Formula	Case	Method	Remark	Result
amorphous HfO$_2$ with 6.7 OH/nm²	reaction Hf(NMe2)4 → HfC8H24N4(H)* (in which the surface's O-H bond parts, with what it took from the surface in brackets; Hf(NMe2)4 = tetrakis(dimethylamido)hafnium) at a full inhibitor layer of butyltrihydroxysilane (bound by Si(nBu)(OH)3 + OH* → SiC4H11O3* + H2O; 4.2 per nm²), less one molecule per cell,, 1.19 nm² cell, gas at 10 Pa	transition-state theory on HSE06-D3(BJ)//r2SCAN+rVV10	not checked against measurements; from a constrained structure, not a true saddle; one patch of a glass that a learned potential made; the reference layer relaxed to a lower form; with estimated vibrations	log10 of the rate constant of the reaction from the adsorbed state in s⁻¹ (250 °C) 6.8
bare TiN(100)	reaction [C4H10O3Si]H* + RuO4 → [C4H10O3Si]ORuO2(OH)* at a full inhibitor layer of butyltrihydroxysilane (bound by Si(nBu)(OH)3 → SiC4H11O3* + ½ H2; 5.6 per nm²), 1.78 nm² cell, gas at 10 Pa	transition-state theory on rev-vdW-DF2//r2SCAN+rVV10	not checked against measurements; with estimated vibrations	log10 of the net rate per site in s⁻¹, ignoring competing reactions (150 °C) -8.8; log10 of the net rate per site in s⁻¹, ignoring competing reactions (250 °C) -7.3; log10 of the net rate per site in s⁻¹, ignoring competing reactions (350 °C) -6.2
bare tetragonal W$_2$N(001) in the β-Mo$_2$N structure	reaction Ru(EtCp)2 → C14H17Ru* + H* (by C-H scission, on the surface's metal atoms; Ru(EtCp)2 = bis(ethylcyclopentadienyl)ruthenium) at a full inhibitor layer of (dimethylamino)trimethylsilane (bound by SiMe3(NMe2) → SiC5H14N* + ½ H2; 2.0 per nm²), 1.46 nm² cell	r2SCAN+rVV10	not checked against measurements; its electronic state is in doubt; the slab has a lower form	reaction energy (from the separated reactants to the adsorbed products) -0.05 eV
bare W(110)	reaction HfCl4 → HfCl3* + Cl* at a full inhibitor layer of phenol (bound by phenol → C6H5O* + ½ H2; 2.7 per nm²), less one molecule per cell,, 1.48 nm² cell, gas at 10 Pa	transition-state theory on rev-vdW-DF2//r2SCAN+rVV10	not checked against measurements; with estimated vibrations	Arrhenius activation energy of the reaction from the adsorbed state (250 °C) 0.77 eV; log10 of the rate constant of the reaction from the adsorbed state in s⁻¹ (250 °C) 5.7; log10 of the reverse rate constant in s⁻¹ (250 °C) 10.2; log10 of the forward rate per site in s⁻¹, ignoring the reverse reaction (250 °C) 4.1
Si$_{0.5}$Ge$_{0.5}$(100)(2×1) at 1 ML H coverage (one H on each dimer atom)	reaction GeCl4 → GeCl3* + Cl* (opening one of the surface's Si-Ge bonds), 1.22 nm² cell	r2SCAN+rVV10	one random arrangement of the alloy; other bonds change too	length of the new Ge-Ge bond in the product 2.42 Å; length of the new Cl-Si bond in the product 2.18 Å
Cu (111), bare	(1-ethyl-1,4-cyclohexadiene)(ethylbenzene)ruthenium adsorbed on a full inhibitor layer of acetylacetone (enol) (bound by Hacac → C5H7O2* + ½ H2; 2.7 per nm²), less one molecule per cell,, 1.48 nm² cell, gas at 10 Pa	transition-state theory on r2SCAN+rVV10	not checked against measurements; the inhibitors move aside, over an unknown barrier; with estimated vibrations	log10 of the equilibrium fractional coverage by the intact molecule, ignoring reactions (250 °C) -4.5
bare C54-TiSi2(001)	reaction C4H9S* → C4H8 + SH* at a full inhibitor layer of butanethiol (bound by BuSH → C4H9S* + H*; 5.1 per nm²), 1.57 nm² cell	r2SCAN+rVV10	this method missed its lab check on layers' densities and losses; the slab has a lower form	activation barrier 1.72 eV; reaction energy (to the adsorbed products) 1.07 eV; reaction energy (to the separated products) 1.57 eV; desorption energy of the gaseous product 0.50 eV
amorphous SiO$_2$ with 4.1 OH/nm²	(cyclopentadienyl)tris(dimethylamido)hafnium adsorbed on a full inhibitor layer of (dimethylamino)dimethyl(octyl)silane (bound by SiMe2(nOct)(NMe2) + H* → SiC10H23* + C2H7N; 2.8 per nm²), less one molecule per cell,, 1.45 nm² cell	transition-state theory on ωB97M-V//r2SCAN+rVV10	not checked against measurements; a better pose may have been missed; one patch of a glass that a learned potential made; the reference layer relaxed to a lower form; the slab has a lower form; with estimated vibrations	Arrhenius activation energy of molecular desorption (250 °C) 0.88 eV; log10 of the rate constant of molecular desorption in s⁻¹ (150 °C) 8.6; log10 of the rate constant of molecular desorption in s⁻¹ (250 °C) 10.6; log10 of the rate constant of molecular desorption in s⁻¹ (350 °C) 12.0
amorphous MoO$_3$ with an OH density of 4.1 nm⁻², as a model of native Mo oxide	reaction [C2H5O]* + MoO2Cl2 → Cl* + [C2H5O]MoO2Cl at a full inhibitor layer of ethanol (bound by EtOH + OH* → C2H5O* + H2O; 3.4 per nm²), less one molecule per cell,, 1.46 nm² cell	rev-vdW-DF2//r2SCAN+rVV10	not checked against measurements; one patch of a glass that a learned potential made	reaction energy (from the separated reactants to the separated products) 0.20 eV
Ru(0001), with a quarter layer of O in hcp hollows (2×2)	HfCl4 adsorbed on a full inhibitor layer of aniline (bound by aniline → C6H6N* + ½ H2; 4.0 per nm²), less one molecule per cell,, 1.76 nm² cell	rev-vdW-DF2//r2SCAN+rVV10	not checked against measurements	molecular adsorption energy (negative if bound) -1.77 eV
4H-SiC(0001), with one H on each top Si atom	reaction Ru(dmbd)(CO)3 → Ru(dmbd)(CO)2* + CO (Ru(dmbd)(CO)3 = tricarbonyl(2,3-dimethylbutadiene)ruthenium), 0.98 nm² cell	rev-vdW-DF2//r2SCAN+rVV10	r2SCAN+rVV10 missed its lab check on barriers; on the hexagonally stacked one of this polytype's two terraces	activation barrier (from the adsorbed state) 1.73 eV; transition-state energy (relative to the separated reactants) 1.31 eV
amorphous Ta$_2$O$_5$ with 4.7 OH/nm²	H2O adsorbed on a full inhibitor layer of ethanol (bound by EtOH + OH* → C2H5O* + H2O; 4.7 per nm²), 1.27 nm² cell, gas at 10 Pa	transition-state theory on rev-vdW-DF2//r2SCAN+rVV10	r2SCAN+rVV10 missed its lab check on layers' densities and losses; one patch of a glass that a learned potential made; the slab has a lower form	log10 of the equilibrium fractional coverage by the intact molecule, ignoring reactions (250 °C) -7.0
amorphous Al$_2$O$_3$ with 7.2 OH/nm²	reaction O-H* + MoO2(acac)2 → O-MoO2(acac)* + Hacac (MoO2(acac)2 = bis(acetylacetonato)dioxomolybdenum) at a full inhibitor layer of aniline (bound by aniline + OH* → C6H6N* + H2O; 4.5 per nm²), less one molecule per cell,, 1.11 nm² cell	r2SCAN+rVV10	one patch of a glass that a learned potential made; the slab has a lower form	reacting H-O distance at the transition state (shorter of two) 1.14 Å; reacting H-O distance at the transition state (longer of two) 1.31 Å; reacting Mo-O distance at the transition state (shortest of 3) 1.94 Å; reacting Mo-O distance at the transition state (longest of 3) 2.92 Å
θ-TaN(0001), with a full layer of NH in the places of the next N	reaction N-H* + Hf(NMe2)4 → N-Hf(NMe2)3* + HNMe2 (Hf(NMe2)4 = tetrakis(dimethylamido)hafnium), 0.89 nm² cell	r2SCAN+rVV10	not checked against measurements	reaction energy (from the separated reactants to the separated products, with the surface annealed) -1.38 eV
a-Si$_3$N$_4$ with 4.3 NH$_2$/nm² and 4.3 NH/nm²	reaction [C2H3O2]* + MoCp2H2 → H* + [C2H3O2]MoH(C5H5)2 (MoCp2H2 = bis(cyclopentadienyl)dihydridomolybdenum) at a full inhibitor layer of acetic acid (bound by AcOH + NH2* → C2H3O2* + NH3; 4.3 per nm²), less one molecule per cell,, 1.16 nm² cell, gas at 10 Pa	transition-state theory on optB88-vdW//r2SCAN+rVV10	not checked against measurements; a higher saddle may lie on the way; an unconfirmed saddle; its edge-sharing tetrahedra may be unusually reactive; one patch of a glass that a learned potential made; the slab has a lower form; with estimated vibrations	Arrhenius activation energy of the reaction from the adsorbed state (250 °C) 3.01 eV; log10 of the rate constant of the reaction from the adsorbed state in s⁻¹ (250 °C) -17.5; log10 of the reverse rate constant in s⁻¹ (250 °C) -5.3; log10 of the reaction probability per collision (250 °C) -25.6
bare NiAl(110) slab	tetrakis(dimethylamido)hafnium adsorbed on a full inhibitor layer of butanethiol (bound by BuSH → C4H9S* + ½ H2; 6.5 per nm²), less one molecule per cell,, 0.92 nm² cell	transition-state theory on optB88-vdW//r2SCAN+rVV10	not checked against measurements; the reference layer relaxed to a lower form; with estimated vibrations	Arrhenius activation energy of molecular desorption (250 °C) 1.01 eV; log10 of the rate constant of molecular desorption in s⁻¹ (150 °C) 7.0; log10 of the rate constant of molecular desorption in s⁻¹ (250 °C) 9.4; log10 of the rate constant of molecular desorption in s⁻¹ (350 °C) 10.9